First-principles data

crystal & space group & case & theory & remark & result \\
\hline
CaAgSb & Pnma & temperature: 300 K & r2SCAN & - & heat-carrier mean free path (median) 8.4 nm; v$_{median}$ of heat-carrying phonons 1.7 km/s; median relaxation time τ of the heat carriers 4.8 ps \\
alpha-quartz-type boron arsenate & - & - & r2SCAN & - & one-dimensional rms displacement of B atoms at 0 K 0.051 Å; one-dimensional rms displacement of As atoms at 0 K 0.033 Å; one-dimensional rms displacement of O atoms at 0 K 0.056 Å \\
BiInO$_{3}$ (bismuth indate) & Pcca & mobile electrons & HSE06 + SOC & - & 300 K Seebeck coefficient when doped to 1e+18 carriers per cubic centimeter -358 μV K⁻¹; 300 K Seebeck coefficient when doped to 1e+19 carriers per cubic centimeter -172 μV K⁻¹; 300 K Seebeck coefficient when doped to 1e+20 carriers per cubic centimeter -50 μV K⁻¹ \\
Bi4In2S9 & P-3c1 & - & r2SCAN + SOC & The undoped crystal's own electrons and holes change the coefficient by 10 μV/K or more up to 10¹⁸ per cm³ at 600 K and up to 10¹⁹ at 900 K, and the second set's often at heavier doping and lower temperature too. Those values hang on the gap, and on giving electrons and holes the same relaxation time. r2SCAN usually makes a gap too narrow. HSE06 gives these bands a gap of 0.86 eV & 300 K conductivity-to-relaxation-time ratio (undoped) 7.1e-06 ×10¹⁸ per Ω m s; 600 K conductivity-to-relaxation-time ratio (undoped) 0.0078 ×10¹⁸ per Ω m s; 900 K conductivity-to-relaxation-time ratio (undoped) 0.10 ×10¹⁸ per Ω m s \\
In$_{2}$TeS$_{2}$ & I4$_{1}$md & - & r2SCAN and r2SCAN+rVV10 & signs depend on the cell's orientation & ionic Pockels coefficient r33 -0.46 pm/V; ionic Pockels coefficient r51 -1.18 pm/V; ionic Pockels coefficient r13 -0.04 pm/V \\
MnSb2O4 & P42/mbc & at 300 K & r2SCAN+U & - & phonon thermal conductivity (κ$_{ph}$) 2.8 W/(m K); monoisotopic lattice thermal conductivity 2.8 W/(m K); κ$_{ph}$ with boundary scattering for 100 nm grains 2.2 W/(m K); thermal diffusivity α (lattice only) 1.4 mm²/s; volumetric heat capacity at constant volume 2.04 MJ/(m³ K); heat-capacity-weighted phonon–phonon linewidth in per cent of frequency 2.5 \\
half-Heusler HfCoBi & - & - & r2SCAN & - & static relative permittivity 27 \\
CaMg$_{5}$S$_{6}$ & C2/m & - & r2SCAN & - & Δa/a (%) per 1% ΔV/V 0.33; percent change in lattice parameter b per 1% change in volume 0.34; relative change in cell parameter c (%) for a relative volume change of 1% 0.33 \\
ZrCu5 & F-43m & - & r2SCAN & - & electron-phonon resistivity at 300 K 33 micro-ohm cm \\
MgCd$_{2}$ZnSe$_{4}$ & I$\bar{4}$ & p-type carriers & r2SCAN + SOC & - & 300 K Seebeck coefficient when doped to 1e+18 carriers per cubic centimeter 530 μV K⁻¹; 300 K Seebeck coefficient when doped to 1e+19 carriers per cubic centimeter 334 μV K⁻¹; 300 K Seebeck coefficient when doped to 1e+20 carriers per cubic centimeter 155 μV K⁻¹; 300 K Seebeck coefficient when doped to 1e+21 carriers per cubic centimeter 53 μV K⁻¹ \\
AgGaTeS & I2$_{1}$2$_{1}$2$_{1}$ & - & r2SCAN & - & powder SHG coefficient 32.8 pm/V; d$_{max}$ for E(2ω) ∥ E(ω) 44.8 pm/V; Miller's ratio 0.097 pm/V \\
stannite Cu$_{2}$ZnSiTe$_{4}$ & I$\bar{4}$2m & inner-shell 3d electrons of Te atoms, reference: NiTe2, in space group 164 & r2SCAN & - & core-level binding energy referenced to the VBM 573.15 eV; core-level shift (CLS) 0.53 eV; initial-state contribution to the core-level shift -0.34 eV; screening contribution to ΔE$_{B}$ 0.87 eV \\
Zr2N2S & P-3m1 & at 300 K & r2SCAN & - & phonon frequency below which 50% of the heat is carried for a grain size of 100 nm 138 1/cm; phonon frequency below which 90% of the heat is carried for a grain size of 100 nm 267 1/cm \\
CsCeCdSe$_{3}$ & Cmcm & temperature: 300 K & r2SCAN+rVV10 & - & phonon thermal conductivity (κ$_{ph}$) 1.1 W/(m K); monoisotopic lattice thermal conductivity 1.1 W/(m K); κ$_{ph}$ with boundary scattering for 100 nm grains 0.93 W/(m K); thermal diffusivity α (lattice only) 0.92 mm²/s; volumetric heat capacity at constant volume 1.23 MJ/(m³ K); heat-capacity-weighted phonon–phonon linewidth in per cent of frequency 2.1 \\
monoclinic zirconium dioxide & P2$_{1}$/c & - & r2SCAN & - & mean longitudinal optical phonon energy 84 meV \\
InP$_{4}$N$_{7}$ & Pmn2$_{1}$ & - & r2SCAN & - & one-dimensional rms displacement of In atoms at 0 K 0.048 Å; one-dimensional rms displacement of P atoms at 0 K 0.037 Å; one-dimensional rms displacement of N atoms at 0 K 0.052 Å \\
ZnSnF$_{6}$ (zinc hexafluorostannate) & R$\bar{3}$ & p-type carriers & HSE06 + SOC & - & 900 K Seebeck coefficient when doped to 1e+18 carriers per cubic centimeter 856 μV K⁻¹; 900 K Seebeck coefficient when doped to 1e+19 carriers per cubic centimeter 658 μV K⁻¹; 900 K Seebeck coefficient when doped to 1e+20 carriers per cubic centimeter 459 μV K⁻¹; 900 K Seebeck coefficient when doped to 1e+21 carriers per cubic centimeter 260 μV K⁻¹ \\
NaTlF$_{4}$ & P3$_{1}$21 & - & r2SCAN & - & one-dimensional rms displacement of Na atoms at 0 K 0.068 Å; one-dimensional rms displacement of Tl atoms at 0 K 0.032 Å; one-dimensional rms displacement of F atoms at 0 K 0.066 Å \\
BaReH$_{9}$ (barium nonahydridorhenate) & Cmcm & - & r2SCAN & - & one-dimensional rms displacement of Ba atoms at 298 K 0.118 Å; one-dimensional rms displacement of Re atoms at 298 K 0.102 Å; one-dimensional rms displacement of H atoms at 298 K 0.204 Å \\
LuOBr (lutetium oxybromide) & P4/nmm & p-type carriers & r2SCAN + SOC & - & 900 K Seebeck coefficient when doped to 1e+18 carriers per cubic centimeter 764 μV K⁻¹; 900 K Seebeck coefficient when doped to 1e+19 carriers per cubic centimeter 566 μV K⁻¹; 900 K Seebeck coefficient when doped to 1e+20 carriers per cubic centimeter 370 μV K⁻¹; 900 K Seebeck coefficient when doped to 1e+21 carriers per cubic centimeter 192 μV K⁻¹ \\
AgCuAl$_{2}$Te$_{4}$ & I$\bar{4}$ & p-type carriers & HSE06 + SOC & - & maximum PF/τ at 300 K 6.1 ×10¹⁰ W/(m K² s); maximum PF/τ at 600 K 20 ×10¹⁰ W/(m K² s); maximum PF/τ at 900 K 36 ×10¹⁰ W/(m K² s) \\
CuFeCr$_{4}$S$_{8}$ & F$\bar{4}$3m & temperature: 300 K & r2SCAN & - & phonon frequency below which 50% of the heat is carried for a grain size of 100 nm 81 1/cm; phonon frequency below which 90% of the heat is carried for a grain size of 100 nm 174 1/cm \\
Cd2TeS & P3m1 & - & HSE06 & - & high-frequency dielectric constant 6.16; refraction index 2.48; optical anisotropy Δn 0.016; reflectance R (hν < E$_{g}$) 0.181; electronic polarisability 17.9 Å³ per formula unit \\
C2H12ClNNa2O8P2 & P21/m & - & r2SCAN+rVV10 & - & mass-specific isochoric heat capacity at 298 K 1.07 kJ/(kg K) \\